First-principles data

Formula	Space group	Case	Method	Result
Sr₂Mn₃As₂O₂	I4̄m2	in the Ba₂Mn₃As₂O₂ lattice	DFT (r2SCAN)	net spin moment 0.53 μ_B/atom
FeNi₄	Immm	-	MACE-MPA-0 (machine-learned potential)	volume per atom 11.1 Å³ per atom
HfSn3Se8	P-3m1	-	r²SCAN+D3(BJ)	crystal density 6.163 g/cc; average nearest-neighbor distance ⟨d_NN⟩ 2.693 Å; lattice parameter along the a axis 7.629 Å; c-axis length 6.234 Å; mean Sn–neighbor distance (6 nearest neighbors) 2.713 Å; mean Hf–neighbor distance (6 nearest neighbors) 2.691 Å
Ca₂Sb₂O₇	C2/m	-	DFT (PBEsol)	m_e* 0.47 mₑ